Calculated properties

Mg2ZrO4 [C2/m] was studied in TM, where its direction-averaged hole mass mh (harmonic mean) equals 0.944 m₀.
Within DFT-r2SCAN, Zn₂YGe [#123] is found to have an a-axis lattice constant of 4.121 Å, a c of 4.386 Å, a calculated density of 6.517 g/cc, a nearest-neighbor distance averaged over all atoms of 2.914 Å, a distance from germanium to the closest atom in its first coordination shell of 2.914 Å and a longest Ge–neighbour distance in the first coordination sphere of 3.009 Å.
NbAl5 [R-3c] was studied in DFT (LDA), where its calculated electronic band gap equals 0.00 eV.
Within r2SCAN+D3(BJ)+SOC, YSAt [#11] is found to have a formation energy of -1.84 eV atom⁻¹.
GeS₂ [#122] was studied in DFT-r2SCAN, where its a-axis lattice constant equals 5.659 Å, its c equals 9.031 Å, its calculated density equals 3.140 g/cc, its nearest-neighbor distance averaged over all atoms equals 2.227 Å, its distance from germanium to the closest atom in its first coordination shell equals 2.227 Å and its longest Ge–neighbour distance in the first coordination sphere equals 2.227 Å. Measurements on it find a = 5.48, c = 9.14 Å (II). Measurements on GeS2 (phase not stated) find a density of 2.94 g/cm³ (287 K).
TiKCsF₆ [#149] was studied in PET-MAD-S 1.6 (machine-learned potential) (remark: without LO-TO splitting), where its top zone-centre optical mode equals 571 cm^-1.
Al₃BP₄ [#25] was studied in DFT-PBEsol, where its lowest q = 0 optical phonon frequency ν_opt (minus sign if imaginary) equals 114.1 cm^-1, its Tr(κL)/3 at 300 K equals 44.84 W/(m·K) and its Tr(κL)/3 at 300 K with zero isotopic mass variance equals 45.01 W/(m·K).
Within DFT-PBEsol, InScN₂ [#12] is found to have a lowest q = 0 optical phonon frequency ν_opt (minus sign if imaginary) of 124.6 cm^-1, an average ε∞ of 9.610 and a polarization-averaged long-wavelength refractive index of 3.100.
Within DFT-PBEsol, CsGeSeS₂ [#1] is found to have a cell volume per atom of 30.6 A^3/atom.
CuCsTe [#11] was studied in DFT-PBEsol, where its cell volume per atom equals 40.4 A^3/atom.
Within DFT-PBEsol, La2TaNb3Ru6 [I4mm] is found to have a bulk modulus K of 147 GPa.
CGe₂Si₅ [#156] (+2.25% shear strain between [11-20] and [1-100]) was studied in MACE-MPA-0 (machine-learned potential), where its E(ε) − E(0) equals 1.110 meV atom⁻¹ and its stress in shear equals 0.844 GPa.